Relaxed structures from a DFT study of these cases:
- a 2-atom Mg cluster on bare monoclinic HfO2(-111)
- a single Mg adatom on bare monoclinic HfO2(-111)
- a 3-atom Mg cluster on bare monoclinic HfO2(-111)
- a 4-atom Mg cluster on bare monoclinic HfO2(-111)
- a 5-atom Mg cluster on bare monoclinic HfO2(-111)
- a 6-atom Mg cluster on bare monoclinic HfO2(-111)

They can include metastable forms and reference structures, such as a clean host or a free molecule. Learned potentials proposed many of the starting structures, and made any amorphous part.

A slab (Hf36MgO72), relaxed in r2SCAN+rVV10 with the first 36 atoms held:
109
Lattice="11.8704 0 0 -4.9449 11.0328 0 0 0 27.3" pbc="T T F"
O 7.924 3.174 2
O 2.319 6.852 2
O -3.286 10.529 2
O 10.59 0.416 2.448
O 4.985 4.093 2.448
O -0.62 7.771 2.448
O 4.385 0.5 2.553
O -1.22 4.177 2.553
O 5.045 7.855 2.553
O 8.164 0.628 2.949
Hf 9.442 2.306 2.904
O 2.559 4.306 2.949
Hf 3.837 5.984 2.904
O -3.046 7.983 2.949
Hf -1.768 9.662 2.904
O 1.771 1.988 3.136
O 8.036 5.665 3.136
O 2.431 9.343 3.136
Hf 3.79 2.556 3.16
Hf -1.815 6.234 3.16
Hf 4.451 9.911 3.16
Hf 6.25 0.095 3.445
Hf 0.579 0.316 3.425
Hf 0.645 3.772 3.445
Hf 6.844 3.994 3.425
Hf 6.91 7.45 3.445
Hf 1.239 7.671 3.425
O 5.826 2.098 3.943
O 0.221 5.776 3.943
O 6.486 9.454 3.943
O -0.571 2.208 4.154
O 5.695 5.886 4.154
O 0.09 9.564 4.154
O 8.513 3.06 4.492
O 2.908 6.738 4.492
O -2.697 10.416 4.492
O 3.721 2.907 5.139
O -1.873 6.558 5.138
O 4.411 10.268 5.124
O 6.633 0.181 5.492
O 1.049 3.857 5.511
O 7.296 7.527 5.496
O 0.245 0.28 5.749
O 6.498 3.952 5.72
O 0.874 7.606 5.743
Hf 5.471 2.041 6.029
Hf -0.104 5.691 6.048
Hf 6.145 9.377 6.028
O 4.212 0.423 6.195
O -1.391 4.105 6.181
O 4.866 7.795 6.179
Hf -0.271 2.26 6.285
Hf 5.965 5.926 6.279
Hf 0.366 9.599 6.267
Hf 8.541 3.54 6.492
Hf 2.914 7.209 6.487
Hf -2.668 10.894 6.509
O 9.663 1.679 6.604
O 4.031 5.367 6.57
O -1.58 9.015 6.569
Hf 8.371 0.085 6.715
Hf -2.844 7.423 6.739
Hf 2.798 3.768 6.819
O 2.415 9.209 7.01
O 1.776 1.861 7.119
O 7.993 5.511 7.079
O 7.234 1.928 7.253
O 1.61 5.585 7.33
O -4.01 9.259 7.277
O 4.527 2.886 7.618
O 5.174 10.226 7.641
O -1.132 6.524 7.654
O -0.222 2.808 8.293
O 5.975 6.44 8.296
O 0.384 10.043 8.282
O 8.851 3.58 8.613
O 3.227 7.28 8.569
O -2.379 10.855 8.594
O 8.036 0.018 8.796
O -3.221 7.354 8.848
O 2.58 3.764 9.012
Hf 7.637 1.999 9.301
Hf 7.596 5.439 9.318
Hf 2.057 9.154 9.308
Hf -3.623 9.359 9.32
Hf 1.4 1.807 9.373
O 6.481 3.734 9.521
Hf 1.979 5.772 9.458
O 0.821 7.496 9.528
O 0.218 0.149 9.563
Hf -1.191 6.89 9.617
Hf 5.125 10.646 9.595
Hf 4.519 2.898 9.698
O 5.758 1.321 9.826
Hf 4.973 7.324 9.827
Hf -1.198 3.509 9.879
O 0.061 5.195 9.934
O 6.363 8.885 9.943
Hf -0.569 10.694 9.903
O 9.492 1.615 10.206
O 9.452 5.365 10.329
O -1.768 8.919 10.251
O 3.914 9.14 10.29
O 3.239 1.469 10.367
O 0.307 2.606 10.785
O 3.543 6.079 10.755
O 6.343 6.15 10.812
O 0.982 9.866 10.784
Mg 4.938 4.974 11.742

A slab (Hf36MgO72), relaxed in r2SCAN+rVV10 with the first 36 atoms held:
109
Lattice="11.8704 0 0 -4.9449 11.0328 0 0 0 27.3" pbc="T T F"
O 7.924 3.174 2
O 2.319 6.852 2
O -3.286 10.529 2
O 10.59 0.416 2.448
O 4.985 4.093 2.448
O -0.62 7.771 2.448
O 4.385 0.5 2.553
O -1.22 4.177 2.553
O 5.045 7.855 2.553
O 8.164 0.628 2.949
Hf 9.442 2.306 2.904
O 2.559 4.306 2.949
Hf 3.837 5.984 2.904
O -3.046 7.983 2.949
Hf -1.768 9.662 2.904
O 1.771 1.988 3.136
O 8.036 5.665 3.136
O 2.431 9.343 3.136
Hf 3.79 2.556 3.16
Hf -1.815 6.234 3.16
Hf 4.451 9.911 3.16
Hf 6.25 0.095 3.445
Hf 0.579 0.316 3.425
Hf 0.645 3.772 3.445
Hf 6.844 3.994 3.425
Hf 6.91 7.45 3.445
Hf 1.239 7.671 3.425
O 5.826 2.098 3.943
O 0.221 5.776 3.943
O 6.486 9.454 3.943
O -0.571 2.208 4.154
O 5.695 5.886 4.154
O 0.09 9.564 4.154
O 8.513 3.06 4.492
O 2.908 6.738 4.492
O -2.697 10.416 4.492
O 3.732 2.896 5.133
O -1.872 6.564 5.128
O 4.396 10.241 5.133
O 6.635 0.177 5.499
O 1.029 3.843 5.499
O 7.294 7.539 5.495
O 0.232 0.263 5.73
O 6.492 3.939 5.733
O 0.887 7.62 5.731
Hf 5.479 2.027 6.033
Hf -0.108 5.7 6.04
Hf 6.141 9.373 6.035
O 4.216 0.43 6.207
O -1.379 4.104 6.241
O 4.872 7.785 6.211
Hf -0.291 2.231 6.271
Hf 5.984 5.919 6.273
Hf 0.375 9.592 6.276
O 9.631 1.666 6.55
Hf 8.536 3.533 6.492
Hf 2.925 7.202 6.514
Hf -2.669 10.889 6.489
O 4.05 5.349 6.581
O -1.575 9.038 6.564
Hf 8.37 0.072 6.744
Hf -2.838 7.435 6.737
Hf 2.765 3.777 6.754
O 8.037 5.511 7.036
O 2.42 9.186 7.05
O 1.762 1.838 7.062
O 7.217 1.916 7.28
O 1.624 5.594 7.269
O -3.99 9.278 7.281
O 4.51 2.886 7.645
O -1.087 6.609 7.615
O 5.189 10.257 7.648
O -0.294 2.585 8.305
O 6.042 6.428 8.269
O 0.39 10.045 8.294
O 8.83 3.551 8.611
O -2.402 10.94 8.619
O 3.198 7.245 8.65
O 2.414 3.671 8.846
O -3.163 7.354 8.834
O 3.083 11.023 8.833
Hf 1.438 1.74 9.297
Hf 7.596 1.988 9.331
Hf 7.673 5.465 9.348
Hf -3.598 9.359 9.335
Hf 2.019 5.668 9.428
Hf 2.069 9.115 9.354
Hf 4.47 3.229 9.614
O 6.498 3.783 9.623
O 0.014 5.088 9.583
Hf -1.138 6.875 9.592
Hf 5.127 10.576 9.621
O 0.235 0.121 9.721
O 0.866 7.438 9.684
O 5.691 1.465 9.839
Hf -1.243 3.469 9.809
O 6.362 8.837 9.816
Hf 5.089 7.149 9.856
Hf -0.523 10.808 9.887
O 4.011 5.263 10.093
O 9.464 1.595 10.23
O -1.739 8.97 10.218
O 3.248 1.678 10.339
O -2.336 5.34 10.333
O 3.938 9.043 10.322
O 0.357 2.678 10.825
O 6.617 6.296 10.769
O 0.995 9.952 10.781
Mg 1.305 3.949 12.006

A slab (Hf36MgO72), relaxed in r2SCAN+rVV10 with the first 36 atoms held:
109
Lattice="11.8704 0 0 -4.9449 11.0328 0 0 0 27.3" pbc="T T F"
O 7.924 3.174 2
O 2.319 6.852 2
O -3.286 10.529 2
O 10.59 0.416 2.448
O 4.985 4.093 2.448
O -0.62 7.771 2.448
O 4.385 0.5 2.553
O -1.22 4.177 2.553
O 5.045 7.855 2.553
O 8.164 0.628 2.949
Hf 9.442 2.306 2.904
O 2.559 4.306 2.949
Hf 3.837 5.984 2.904
O -3.046 7.983 2.949
Hf -1.768 9.662 2.904
O 1.771 1.988 3.136
O 8.036 5.665 3.136
O 2.431 9.343 3.136
Hf 3.79 2.556 3.16
Hf -1.815 6.234 3.16
Hf 4.451 9.911 3.16
Hf 6.25 0.095 3.445
Hf 0.579 0.316 3.425
Hf 0.645 3.772 3.445
Hf 6.844 3.994 3.425
Hf 6.91 7.45 3.445
Hf 1.239 7.671 3.425
O 5.826 2.098 3.943
O 0.221 5.776 3.943
O 6.486 9.454 3.943
O -0.571 2.208 4.154
O 5.695 5.886 4.154
O 0.09 9.564 4.154
O 8.513 3.06 4.492
O 2.908 6.738 4.492
O -2.697 10.416 4.492
O 3.731 2.902 5.133
O -1.868 6.564 5.133
O 4.403 10.259 5.13
O 6.634 0.179 5.498
O 1.038 3.858 5.502
O 7.298 7.533 5.496
O 0.23 0.267 5.739
O 6.496 3.947 5.728
O 0.883 7.612 5.738
Hf 5.471 2.038 6.049
Hf -0.112 5.695 6.037
Hf 6.144 9.381 6.032
O 4.213 0.426 6.199
O -1.39 4.107 6.196
O 4.868 7.79 6.18
Hf -0.278 2.248 6.278
Hf 5.97 5.92 6.269
Hf 0.374 9.599 6.271
Hf 8.542 3.528 6.49
Hf 2.927 7.217 6.491
Hf -2.672 10.894 6.503
O 9.65 1.673 6.583
O 4.038 5.363 6.587
O -1.575 9.025 6.564
Hf 8.369 0.08 6.736
Hf -2.834 7.439 6.735
Hf 2.793 3.745 6.781
O 2.419 9.201 7.029
O 1.761 1.844 7.065
O 8.023 5.513 7.051
O 7.232 1.922 7.267
O 1.617 5.588 7.299
O -3.999 9.268 7.279
O 4.507 2.886 7.642
O -1.095 6.559 7.648
O 5.169 10.228 7.651
O -0.255 2.739 8.288
O 6.026 6.461 8.273
O 0.377 10.034 8.285
O 8.829 3.582 8.62
O 3.215 7.269 8.604
O -2.396 10.903 8.613
O 8.02 0.01 8.826
O -3.187 7.356 8.831
O 2.458 3.686 8.906
Hf 7.589 2.012 9.323
Hf 7.687 5.442 9.265
Hf 2.052 9.15 9.337
Hf -3.613 9.355 9.331
Hf 1.398 1.778 9.354
Hf 1.992 5.702 9.353
O 6.465 3.813 9.49
O 0.203 0.112 9.613
Hf -1.152 6.898 9.619
O 0.869 7.472 9.637
Hf 5.114 10.594 9.616
O 5.67 1.443 9.742
Hf 4.439 3.14 9.733
Hf 5.027 7.196 9.821
Hf -1.194 3.472 9.879
O 0.076 5.158 9.858
O 6.362 8.824 9.888
Hf -0.552 10.801 9.88
O 9.472 1.601 10.201
O -1.75 8.944 10.229
O -2.371 5.367 10.319
O 3.84 5.421 10.293
O 3.922 9.049 10.308
O 3.237 1.6 10.354
O 0.313 2.59 10.779
O 6.51 6.18 10.81
O 0.988 9.962 10.773
Mg 5.722 4.724 11.957

A slab (Hf36MgO72), relaxed in r2SCAN+rVV10 with the first 36 atoms held:
109
Lattice="11.8704 0 0 -4.9449 11.0328 0 0 0 27.3" pbc="T T F"
O 7.924 3.174 2
O 2.319 6.852 2
O -3.286 10.529 2
O 10.59 0.416 2.448
O 4.985 4.093 2.448
O -0.62 7.771 2.448
O 4.385 0.5 2.553
O -1.22 4.177 2.553
O 5.045 7.855 2.553
O 8.164 0.628 2.949
Hf 9.442 2.306 2.904
O 2.559 4.306 2.949
Hf 3.837 5.984 2.904
O -3.046 7.983 2.949
Hf -1.768 9.662 2.904
O 1.771 1.988 3.136
O 8.036 5.665 3.136
O 2.431 9.343 3.136
Hf 3.79 2.556 3.16
Hf -1.815 6.234 3.16
Hf 4.451 9.911 3.16
Hf 6.25 0.095 3.445
Hf 0.579 0.316 3.425
Hf 0.645 3.772 3.445
Hf 6.844 3.994 3.425
Hf 6.91 7.45 3.445
Hf 1.239 7.671 3.425
O 5.826 2.098 3.943
O 0.221 5.776 3.943
O 6.486 9.454 3.943
O -0.571 2.208 4.154
O 5.695 5.886 4.154
O 0.09 9.564 4.154
O 8.513 3.06 4.492
O 2.908 6.738 4.492
O -2.697 10.416 4.492
O 3.752 2.918 5.122
O -1.883 6.589 5.137
O 4.394 10.24 5.135
O 6.637 0.172 5.495
O 1.028 3.859 5.491
O 7.314 7.536 5.51
O 0.214 0.252 5.744
O 6.511 3.96 5.749
O 0.893 7.632 5.721
Hf 5.486 2.022 6.026
Hf -0.133 5.718 6.027
Hf 6.164 9.367 6.048
O 4.205 0.443 6.17
O -1.393 4.103 6.185
O 4.873 7.785 6.17
Hf -0.293 2.241 6.265
Hf 5.994 5.937 6.282
Hf 0.36 9.603 6.277
Hf 8.544 3.545 6.508
Hf 2.937 7.224 6.492
Hf -2.689 10.891 6.487
O 9.635 1.658 6.573
O 4.061 5.356 6.61
O -1.57 9.044 6.574
Hf 8.368 0.069 6.735
Hf 2.766 3.765 6.712
Hf -2.807 7.448 6.817
O 1.757 1.853 7.008
O 8.042 5.538 7.118
O 2.391 9.19 7.077
O 1.632 5.606 7.249
O 7.203 1.905 7.273
O -3.99 9.262 7.327
O 4.513 2.866 7.641
O -1.08 6.558 7.618
O 5.134 10.194 7.654
O -0.268 2.705 8.277
O 6.051 6.509 8.286
O 0.379 10.134 8.29
O 8.84 3.5 8.59
O 3.251 7.261 8.611
O -2.368 10.96 8.566
O 7.993 0.004 8.844
O 2.433 3.7 8.793
O -3.022 7.446 9.011
Hf 1.404 1.804 9.307
Hf 7.593 2.005 9.313
Hf 2.038 5.68 9.296
Hf 1.995 9.123 9.316
Hf 7.671 5.489 9.37
O 0.167 0.147 9.505
O 6.487 3.836 9.541
O 0.882 7.418 9.506
Hf -3.618 9.452 9.457
Hf 4.47 3.299 9.59
Hf 5.08 10.574 9.613
Hf -1.081 6.574 9.694
O 0.159 5.004 9.837
Hf -0.626 11.011 9.823
O 5.711 1.54 9.949
Hf -1.224 3.342 9.898
Hf 5.075 7.195 9.872
O 6.335 8.881 9.946
O 9.449 1.566 10.247
O 3.893 5.297 10.2
O 3.26 1.792 10.285
O 3.853 9.048 10.322
O 9.507 5.148 10.36
O 0.325 2.507 10.78
O 6.575 6.284 10.78
O -2.058 9.771 10.755
O 0.743 9.831 10.807
Mg -0.664 8.659 11.73

A slab (Hf36MgO72), relaxed in PBEsol with the first 36 atoms held:
109
Lattice="11.8704 0 0 -4.9449 11.0328 0 0 0 27.3" pbc="T T F"
O 7.924 3.174 2
O 2.319 6.852 2
O -3.286 10.529 2
O 10.59 0.416 2.448
O 4.985 4.093 2.448
O -0.62 7.771 2.448
O 4.385 0.5 2.553
O -1.22 4.177 2.553
O 5.045 7.855 2.553
O 8.164 0.628 2.949
Hf 9.442 2.306 2.904
O 2.559 4.306 2.949
Hf 3.837 5.984 2.904
O -3.046 7.983 2.949
Hf -1.768 9.662 2.904
O 1.771 1.988 3.136
O 8.036 5.665 3.136
O 2.431 9.343 3.136
Hf 3.79 2.556 3.16
Hf -1.815 6.234 3.16
Hf 4.451 9.911 3.16
Hf 6.25 0.095 3.445
Hf 0.579 0.316 3.425
Hf 0.645 3.772 3.445
Hf 6.844 3.994 3.425
Hf 6.91 7.45 3.445
Hf 1.239 7.671 3.425
O 5.826 2.098 3.943
O 0.221 5.776 3.943
O 6.486 9.454 3.943
O -0.571 2.208 4.154
O 5.695 5.886 4.154
O 0.09 9.564 4.154
O 8.513 3.06 4.492
O 2.908 6.738 4.492
O -2.697 10.416 4.492
O 3.731 2.895 5.133
O -1.871 6.564 5.127
O 4.395 10.241 5.132
O 6.632 0.179 5.498
O 1.028 3.845 5.497
O 7.293 7.54 5.493
O 0.233 0.262 5.728
O 6.492 3.938 5.73
O 0.887 7.618 5.728
Hf 5.475 2.023 6.027
Hf -0.11 5.695 6.032
Hf 6.137 9.368 6.028
O 4.212 0.428 6.201
O -1.386 4.102 6.225
O 4.867 7.782 6.202
Hf -0.288 2.235 6.268
Hf 5.986 5.922 6.269
Hf 0.377 9.594 6.272
Hf 8.531 3.531 6.492
Hf 2.919 7.2 6.513
Hf -2.675 10.886 6.489
O 9.634 1.667 6.556
O 4.05 5.351 6.584
O -1.572 9.037 6.569
Hf 8.37 0.075 6.746
Hf -2.837 7.436 6.739
Hf 2.765 3.78 6.755
O 8.032 5.511 7.035
O 2.415 9.186 7.048
O 1.757 1.837 7.062
O 7.217 1.914 7.277
O 1.621 5.591 7.268
O -3.99 9.275 7.277
O 4.507 2.883 7.64
O -1.088 6.597 7.615
O 5.183 10.25 7.642
O -0.286 2.621 8.296
O 6.046 6.446 8.262
O 0.394 10.058 8.288
O 8.827 3.553 8.612
O 3.199 7.25 8.646
O -2.404 10.942 8.618
O 2.416 3.675 8.842
O -3.164 7.356 8.831
O 3.079 11.024 8.829
Hf 1.436 1.74 9.289
Hf 7.596 1.991 9.327
Hf 7.67 5.463 9.338
Hf 2.068 9.115 9.346
Hf -3.597 9.362 9.33
Hf 2.027 5.672 9.421
Hf 4.466 3.229 9.608
O 6.492 3.784 9.609
O 0.025 5.095 9.64
Hf -1.14 6.875 9.588
Hf 5.123 10.577 9.612
O 0.227 0.124 9.688
O 0.868 7.437 9.676
Hf -1.24 3.471 9.809
O 6.367 8.845 9.84
O 5.692 1.471 9.857
Hf 5.093 7.154 9.85
Hf -0.522 10.809 9.881
O 4.013 5.269 10.092
O 9.463 1.593 10.219
O -1.739 8.971 10.212
O 3.247 1.679 10.327
O -2.34 5.344 10.318
O 3.937 9.044 10.311
O 0.347 2.657 10.818
O 6.612 6.288 10.762
O 0.99 9.943 10.776
Mg 1.36 3.953 11.951

A slab (Hf36MgO72), relaxed in rev-vdW-DF2 with the first 36 atoms held:
109
Lattice="11.8704 0 0 -4.9449 11.0328 0 0 0 27.3" pbc="T T F"
O 7.924 3.174 2
O 2.319 6.852 2
O -3.286 10.529 2
O 10.59 0.416 2.448
O 4.985 4.093 2.448
O -0.62 7.771 2.448
O 4.385 0.5 2.553
O -1.22 4.177 2.553
O 5.045 7.855 2.553
O 8.164 0.628 2.949
Hf 9.442 2.306 2.904
O 2.559 4.306 2.949
Hf 3.837 5.984 2.904
O -3.046 7.983 2.949
Hf -1.768 9.662 2.904
O 1.771 1.988 3.136
O 8.036 5.665 3.136
O 2.431 9.343 3.136
Hf 3.79 2.556 3.16
Hf -1.815 6.234 3.16
Hf 4.451 9.911 3.16
Hf 6.25 0.095 3.445
Hf 0.579 0.316 3.425
Hf 0.645 3.772 3.445
Hf 6.844 3.994 3.425
Hf 6.91 7.45 3.445
Hf 1.239 7.671 3.425
O 5.826 2.098 3.943
O 0.221 5.776 3.943
O 6.486 9.454 3.943
O -0.571 2.208 4.154
O 5.695 5.886 4.154
O 0.09 9.564 4.154
O 8.513 3.06 4.492
O 2.908 6.738 4.492
O -2.697 10.416 4.492
O 3.727 2.894 5.148
O -1.876 6.563 5.142
O 4.39 10.239 5.148
O 6.637 0.179 5.513
O 1.032 3.845 5.511
O 7.296 7.541 5.507
O 0.229 0.259 5.748
O 0.884 7.617 5.747
O 6.489 3.935 5.751
Hf 5.476 2.025 6.048
Hf -0.111 5.698 6.054
Hf 6.138 9.372 6.05
O 4.212 0.426 6.228
O 4.866 7.781 6.231
Hf -0.289 2.233 6.293
O -1.386 4.101 6.256
Hf 5.986 5.921 6.295
Hf 0.377 9.594 6.298
Hf 8.528 3.524 6.514
Hf 2.916 7.193 6.535
Hf -2.678 10.88 6.51
O 9.63 1.661 6.57
O 4.048 5.344 6.603
O -1.577 9.033 6.583
Hf 8.367 0.064 6.776
Hf 2.762 3.769 6.784
Hf -2.839 7.428 6.767
O 1.756 1.834 7.092
O 8.032 5.507 7.065
O 2.415 9.181 7.079
O 7.21 1.906 7.317
O 1.614 5.585 7.306
O -3.997 9.269 7.317
O 4.512 2.876 7.682
O -1.082 6.603 7.653
O 5.189 10.247 7.687
O -0.304 2.582 8.344
O 6.029 6.418 8.312
O 0.378 10.029 8.339
O 8.829 3.547 8.649
O 3.194 7.239 8.686
O -2.404 10.936 8.655
O 2.413 3.662 8.889
O -3.168 7.345 8.876
O 3.077 11.011 8.877
Hf 1.431 1.734 9.347
Hf 7.593 1.981 9.381
Hf 7.667 5.457 9.4
Hf 2.062 9.106 9.409
Hf -3.604 9.353 9.384
Hf 2.013 5.659 9.479
O 0.011 5.079 9.643
Hf -1.146 6.864 9.644
Hf 4.463 3.216 9.664
O 6.49 3.775 9.678
Hf 5.118 10.566 9.674
O 0.226 0.114 9.774
O 0.863 7.426 9.763
O 5.686 1.454 9.899
Hf -1.246 3.457 9.871
Hf 5.079 7.138 9.916
O 6.358 8.826 9.878
Hf -0.534 10.795 9.948
O 3.997 5.255 10.176
O 9.453 1.585 10.299
O -1.752 8.964 10.29
O 3.24 1.667 10.407
O -2.345 5.332 10.4
O 3.928 9.03 10.392
O 6.614 6.284 10.834
O 0.992 9.941 10.849
O 0.358 2.668 10.885
Mg 1.355 3.942 12.094

A slab (Hf36Mg2O72), relaxed in r2SCAN+rVV10 with the first 36 atoms held:
110
Lattice="11.8704 0 0 -4.9449 11.0328 0 0 0 27.3" pbc="T T F"
O 7.924 3.174 2
O 2.319 6.852 2
O -3.286 10.529 2
O 10.59 0.416 2.448
O 4.985 4.093 2.448
O -0.62 7.771 2.448
O 4.385 0.5 2.553
O -1.22 4.177 2.553
O 5.045 7.855 2.553
O 8.164 0.628 2.949
Hf 9.442 2.306 2.904
O 2.559 4.306 2.949
Hf 3.837 5.984 2.904
O -3.046 7.983 2.949
Hf -1.768 9.662 2.904
O 1.771 1.988 3.136
O 8.036 5.665 3.136
O 2.431 9.343 3.136
Hf 3.79 2.556 3.16
Hf -1.815 6.234 3.16
Hf 4.451 9.911 3.16
Hf 6.25 0.095 3.445
Hf 0.579 0.316 3.425
Hf 0.645 3.772 3.445
Hf 6.844 3.994 3.425
Hf 6.91 7.45 3.445
Hf 1.239 7.671 3.425
O 5.826 2.098 3.943
O 0.221 5.776 3.943
O 6.486 9.454 3.943
O -0.571 2.208 4.154
O 5.695 5.886 4.154
O 0.09 9.564 4.154
O 8.513 3.06 4.492
O 2.908 6.738 4.492
O -2.697 10.416 4.492
O 3.748 2.922 5.127
O -1.879 6.591 5.13
O 4.394 10.233 5.136
O 6.637 0.17 5.497
O 1.029 3.847 5.491
O 7.307 7.538 5.508
O 0.224 0.253 5.74
O 6.512 3.959 5.748
O 0.891 7.631 5.723
Hf 5.483 2.029 6.024
Hf -0.111 5.704 6.025
Hf 6.155 9.368 6.046
O 4.21 0.439 6.175
O -1.383 4.096 6.192
O 4.872 7.784 6.199
Hf -0.29 2.236 6.266
Hf 5.989 5.938 6.287
Hf 0.366 9.6 6.275
Hf 8.548 3.542 6.5
Hf 2.923 7.198 6.504
Hf -2.683 10.895 6.488
O 9.627 1.659 6.554
O 4.062 5.357 6.615
O -1.568 9.041 6.584
Hf 8.369 0.069 6.734
Hf 2.758 3.777 6.739
Hf -2.818 7.444 6.787
O 1.763 1.854 7.029
O 8.038 5.538 7.109
O 2.399 9.178 7.084
O 1.629 5.607 7.24
O 7.209 1.907 7.27
O -3.991 9.268 7.321
O 4.513 2.871 7.637
O -1.114 6.524 7.594
O 5.154 10.221 7.653
O -0.284 2.643 8.281
O 6.06 6.498 8.293
O 0.401 10.135 8.286
O 8.847 3.512 8.586
O -2.371 10.954 8.58
O 3.223 7.264 8.659
O 2.431 3.703 8.831
O 3.059 11.03 8.839
O -3.017 7.447 8.985
Hf 1.408 1.814 9.327
Hf 7.609 2.002 9.311
Hf 2.033 9.115 9.312
Hf 7.675 5.482 9.365
Hf 2.082 5.681 9.418
Hf -3.618 9.443 9.431
O 0.816 7.456 9.456
O 0.195 0.149 9.591
Hf 4.494 3.272 9.587
O 6.517 3.815 9.568
Hf -1.084 6.626 9.616
Hf 5.098 10.584 9.615
O 0.099 5.015 9.681
Hf -0.604 10.99 9.805
O 5.729 1.509 9.929
Hf -1.225 3.366 9.877
Hf 5.086 7.179 9.892
O 6.347 8.874 9.916
O 4.035 5.245 10.099
O 9.452 1.572 10.25
O 3.273 1.756 10.295
O 9.519 5.188 10.346
O 3.883 9.07 10.322
O -1.984 9.611 10.701
O 0.334 2.576 10.788
O 6.612 6.299 10.79
O 0.778 9.844 10.818
Mg -0.57 8.73 11.8
Mg 1.275 6.459 12.327

A slab (Hf36Mg2O72), relaxed in r2SCAN+rVV10 with the first 36 atoms held:
110
Lattice="11.8704 0 0 -4.9449 11.0328 0 0 0 27.3" pbc="T T F"
O 7.924 3.174 2
O 2.319 6.852 2
O -3.286 10.529 2
O 10.59 0.416 2.448
O 4.985 4.093 2.448
O -0.62 7.771 2.448
O 4.385 0.5 2.553
O -1.22 4.177 2.553
O 5.045 7.855 2.553
O 8.164 0.628 2.949
Hf 9.442 2.306 2.904
O 2.559 4.306 2.949
Hf 3.837 5.984 2.904
O -3.046 7.983 2.949
Hf -1.768 9.662 2.904
O 1.771 1.988 3.136
O 8.036 5.665 3.136
O 2.431 9.343 3.136
Hf 3.79 2.556 3.16
Hf -1.815 6.234 3.16
Hf 4.451 9.911 3.16
Hf 6.25 0.095 3.445
Hf 0.579 0.316 3.425
Hf 0.645 3.772 3.445
Hf 6.844 3.994 3.425
Hf 6.91 7.45 3.445
Hf 1.239 7.671 3.425
O 5.826 2.098 3.943
O 0.221 5.776 3.943
O 6.486 9.454 3.943
O -0.571 2.208 4.154
O 5.695 5.886 4.154
O 0.09 9.564 4.154
O 8.513 3.06 4.492
O 2.908 6.738 4.492
O -2.697 10.416 4.492
O 3.737 2.903 5.132
O -1.877 6.556 5.124
O 4.396 10.246 5.134
O 6.64 0.183 5.504
O 1.028 3.839 5.497
O 7.291 7.538 5.493
O 0.231 0.265 5.729
O 6.493 3.939 5.73
O 0.886 7.62 5.732
Hf 5.479 2.031 6.034
Hf -0.105 5.698 6.04
Hf 6.138 9.372 6.032
O 4.218 0.431 6.19
O 4.866 7.785 6.207
Hf -0.286 2.227 6.274
O -1.377 4.1 6.251
Hf 5.976 5.919 6.268
Hf 0.377 9.594 6.273
Hf 8.541 3.535 6.495
Hf 2.918 7.196 6.521
Hf -2.666 10.896 6.487
O 9.63 1.672 6.558
O 4.05 5.347 6.584
O -1.57 9.037 6.563
Hf 8.37 0.075 6.748
Hf -2.838 7.444 6.722
Hf 2.761 3.775 6.755
O 8.024 5.51 7.038
O 1.778 1.839 7.05
O 2.424 9.182 7.051
O 7.228 1.933 7.29
O 1.614 5.587 7.265
O -3.989 9.285 7.271
O 4.506 2.876 7.645
O -1.095 6.607 7.603
O 5.188 10.254 7.645
O -0.281 2.539 8.309
O 6.033 6.447 8.267
O 0.399 10.074 8.283
O -2.386 10.93 8.612
O 8.853 3.603 8.657
O 3.197 7.233 8.66
O 2.413 3.672 8.848
O -3.166 7.363 8.808
O 3.076 11.025 8.831
Hf 1.462 1.734 9.304
Hf 7.606 1.996 9.338
Hf 7.647 5.482 9.312
Hf 2.077 9.12 9.344
Hf -3.596 9.358 9.327
Hf 2.01 5.654 9.455
Hf 4.474 3.234 9.613
O 6.488 3.797 9.568
O -0.049 5.083 9.609
Hf -1.132 6.917 9.57
O 0.854 7.446 9.623
Hf 5.14 10.568 9.616
O 0.249 0.111 9.719
Hf -1.223 3.399 9.833
O 6.372 8.825 9.82
O 5.722 1.475 9.866
Hf 5.073 7.151 9.863
Hf -0.511 10.82 9.883
O 4.005 5.254 10.104
O 9.501 1.552 10.189
O -1.731 8.963 10.21
O 3.283 1.662 10.323
O 3.94 9.038 10.318
O -2.414 5.479 10.461
O 0.421 2.669 10.803
O 6.605 6.286 10.77
O 0.994 9.935 10.775
Mg 0.925 4.197 12.01
Mg 9.574 4.957 12.407
